transition-state theory on r2SCAN+rVV10 predicts that tricarbonyl(2,3-dimethylbutadiene)ruthenium adsorbed on a full inhibitor layer of butylphosphonic acid (bound by BuPO3H2 + OH* → PC4H10O3* + H2O; 3.4 per nm²), less one molecule per cell, on amorphous SiO2 surface bearing 4.1 OH groups per nm² (surface cell area 1.45 nm²) (remark: not checked against measurements; one patch of a glass that a learned potential made; the slab has a lower form; with estimated vibrations) has a k_B T² d ln k_des/dT for molecular desorption at 250 °C of 0.71 eV, a log10(A_des / s⁻¹) for molecular desorption at 250 °C of 18.4, a log10(k_des/s⁻¹) for molecular desorption at 150 °C of 10.0, a log10(k_des/s⁻¹) for molecular desorption at 250 °C of 11.6 and a log10(k_des/s⁻¹) for molecular desorption at 350 °C of 12.7.